DFT results

compound; symmetry; case; functional; remark; result
Zn₂InAl₂; -; film, in (100) orientation,, thickness t ≈ 10 Å (ordered-cell indices); HSE06; doubtful; average DOS within approximately ±0.2 eV of the Fermi level 0.326 states/eV per atom
cubic RhSn₂; Fm3̄m; -; r²SCAN; -; "average DOS within approximately ±0.2 eV of the Fermi level 0.372 states/eV per atom; mean Fermi speed 8.635 10⁵ m/s"
triclinic Sr₇Ca₃; P1̄; -; r2SCAN+D3(BJ); -; average DOS within approximately ±0.2 eV of the Fermi level 1.145 states/eV per atom
rhombohedral CoPt₂Cu₂; R3m; (112̄0) face, 5.3 Å thick film; GGA-PBEsol; -; "average DOS within approximately ±0.2 eV of the Fermi level 0.821 states/eV per atom; spin polarisation of the electronic states near the Fermi level -51.71 %; maximum local spin moment 1.988 Bohr magnetons"
VW2GeSi5; I4mm; (110) surface, 9.0 Å film; rMS-RPBEl; -; average DOS within approximately ±0.2 eV of the Fermi level 0.598 states/eV per atom
trigonal ScPd₂In₂; P3̄m1; (0001) face, 5.5 Å thick film; HSE06; doubtful; average DOS within approximately ±0.2 eV of the Fermi level 0.338 states/eV per atom
tetragonal MgY₄Te₅; I4/m; (100) face, 9.6 Å thick film; mBEEF; -; average DOS within approximately ±0.2 eV of the Fermi level 0.518 states/eV per atom
BaAg2In2; P4/nmm; -; HSE06; -; average DOS within approximately ±0.2 eV of the Fermi level 0.555 states/eV per atom
tetragonal RhCu₂In; I4̄m2; -; HSE06; -; "average DOS within approximately ±0.2 eV of the Fermi level 0.255 states/eV per atom; mean Fermi speed 9.999 10⁵ m/s"
orthorhombic ScTiIr; Pnma; (001) face, 7.7 Å thick film; HSE06; -; average DOS within approximately ±0.2 eV of the Fermi level 0.631 states/eV per atom
La6ZnBi2; P-62m; (10-10) surface, 15.0 Å film; HSE06; -; average DOS within approximately ±0.2 eV of the Fermi level 1.132 states/eV per atom
tetragonal Ta₈Zn; I4/mmm; (100) face, 9.6 Å thick film; vdW-DF2; -; average DOS within approximately ±0.2 eV of the Fermi level 0.878 states/eV per atom
monoclinic ScGeTe₃; P2₁/m; isolated sheet, 2 ML; HSE06; -; average DOS within approximately ±0.2 eV of the Fermi level 0.290 states/eV per atom
orthorhombic BaY₃Ru; Pmma; -; BLYP; -; average DOS within approximately ±0.2 eV of the Fermi level 0.937 states/eV per atom
hexagonal Zr₂Co₃Al; P6₃/mmc; (101̄0) face, 8.7 Å thick film; HSE03; -; average DOS within approximately ±0.2 eV of the Fermi level 0.682 states/eV per atom
RbLiHgF6; P312; -; HSE06; -; average DOS within approximately ±0.2 eV of the Fermi level 0.910 states/eV per atom
orthorhombic Mg₈AuAl₂; Immm; (001) face, 7.1 Å thick film; r²SCAN; doubtful; average DOS within approximately ±0.2 eV of the Fermi level 0.557 states/eV per atom
monoclinic MoRu; C2; (100) face, 14.0 Å thick film; GGA-PBEsol; -; average DOS within approximately ±0.2 eV of the Fermi level 1.045 states/eV per atom
monoclinic La₂Rh₂Zn; C2/c; (001) face, 11.5 Å thick film; rVV10; -; average DOS within approximately ±0.2 eV of the Fermi level 0.667 states/eV per atom
monoclinic TiSn₂Se₆; C2/m; isolated sheet, 1-layer; LDA; -; average DOS within approximately ±0.2 eV of the Fermi level 0.237 states/eV per atom
tetragonal Mg₂Sc₂Ir₄B; I4/mmm; (101) face, 4.7 Å thick film; HSE06; -; average DOS within approximately ±0.2 eV of the Fermi level 0.369 states/eV per atom
Hf8Sn; I4/mmm; (101) surface, 7.8 Å film; GGA-PBEsol; -; average DOS within approximately ±0.2 eV of the Fermi level 1.254 states/eV per atom
hexagonal Mg₃La₃Ir₂Au; P6̄2m; (101̄0) face, 13.1 Å thick film; r2SCAN+SOC; -; average DOS within approximately ±0.2 eV of the Fermi level 0.599 states/eV per atom
Fe2Pd3Au; P4/mmm; -; TASK; -; "average DOS within approximately ±0.2 eV of the Fermi level 0.669 states/eV per atom; spin polarisation of the electronic states near the Fermi level -65.69 %; maximum local spin moment 3.408 Bohr magnetons"